RPBE predicts that the (100) surface of Y3Al (space group Pm-3m) has a nitrogen adsorption energy calculated with the RPBE functional of -3.11 eV.

r²SCAN predicts that tetragonal CdCu2GeTe4 (space group I-42m, no. 121) has a heat of formation of -0.23 eV atom⁻¹.

r²SCAN+rVV10 gives orthorhombic Cu2GeSe4Sr (space group Ama2, no. 40) a bulk elastic modulus of 50 GPa.

a search for hops corrected in HSE06 (with a learned potential, which alone relaxed some or all structures) gives rhombohedral Mn3O6W (space group R-3, no. 148) a copper interstitial migration energy along the most favorable pathway (HSE06) of 0.442 eV.

r²SCAN+U gives monoclinic Au2GeNiO4 (space group P2/m, no. 10) (remark: with spin-orbit coupling) an energy relative to the most stable decomposition products of 32 meV/atom.

the study of doping limits (r²SCAN+rVV10, against HSE06's band edges) gives tetragonal ordered Mg0.2Zn0.8Te (space group I-4, no. 82) a CBM energy minus n-type Fermi-level pinning energy of 0.54 eV and a p-type doping limit relative to the valence band maximum of -0.28 eV.

r²SCAN predicts that the (151) surface of Zr2CuGe4 (space group Cmcm) has an electron work function of 4.30 eV.

r²SCAN gives the (110) surface of Sc2NiIr5B2 (space group P4/mbm) an Ead of F using r²SCAN of -2.88 eV.

r²SCAN predicts that cubic Ag3Ge3P6Sn2 (space group I-43m, no. 217) has a bulk elastic modulus of 70 GPa.

r²SCAN+rVV10 predicts that tetragonal SnTeZr (space group P4/nmm, no. 129) has a bulk elastic modulus of 92 GPa.

the study of doping limits (r²SCAN+rVV10, against HSE06's band edges) gives Sn2As2Se5 (space group P-3m1) a CBM energy minus n-type Fermi-level pinning energy of 0.95 eV and a p-type doping limit relative to the valence band maximum of 0.30 eV.

r²SCAN+rVV10 gives the (121) face of tetragonal AgCu2SbSe4 (space group I-4, no. 82) a specific surface energy of 0.47 J m⁻².